Computed values

| compound | space group | system | method | remark | ¹H isotropic hyperfine coupling constant [MHz] | axial component b of the ¹H hyperfine tensor (with A∥ = a + 2b) [MHz] | spin-up minus spin-down electron count in the atom's Voronoi cell [electrons] |
|---|---|---|---|---|---|---|---|
| zircon (ZrSiO4) | - | complex of the H interstitial and La replacing Zr, charge +1, spin 1/2, about C1 symmetry, nucleus: H with 1 O at 0.99 Å, part of the defect, 5.44 Å from the atom with the most spin | PBEsol on HSE06 geometries | this charge is never the stable one | 0.09 | 0.35 | 0.000 |
| θ-aluminum(III) oxide | #12 | complex of the H interstitial and a vacant O site, charge 0, spin 1/2, on the O site with 3 Al at a mean 1.79 Å, about Cs symmetry, nucleus: H with 3 Al at 1.72 to 1.93 Å, part of the defect, 1.91 Å from the atom with the most spin | PBEsol on HSE06 geometries | this charge is never the stable one | 141 | 17.4 | 0.194 |
| cubic yttrium sesquioxide | #206 | complex of an O interstitial and the H interstitial, charge 0, spin 1/2, about C1 symmetry, nucleus: H with 1 O at 0.98 Å and 3 Y at 2.38 to 2.70 Å, part of the defect, 4.68 Å from the atom with the most spin | HSE06 | this charge is never the stable one | 0.00 | 0.62 | 0.000 |
| zinc-blende gallium monophosphide | #216 | complex of the H interstitial and a vacant Ga site, charge -1, spin 1/2, about Cs symmetry, nucleus: H with 1 P at 1.42 Å, part of the defect, 2.98 Å from the atom with the most spin | PBEsol on HSE06 geometries | - | 0.09 | 1.61 | 0.017 |
| zinc-blende SiGe | F-43m | Ga on Si's site next to interstitial H, an ordered alloy, charge -1, spin 1/2, about Cs symmetry, nucleus: H with 1 Si at 1.58 Å and 1 Ge at 1.72 Å, part of the defect, 1.58 Å from the atom with the most spin | PBEsol on HSE06 geometries | this charge is never the stable one; probably depends on the cell's size | -11.8 | 5.30 | 0.038 |